Compound & Symmetry & System & Method & Ionization potential (IP) [eV] \\
\hline
Al4GeO8 & C2/m & (001) surface, 15.2 Å film & PBE+D3 & 6.58 \\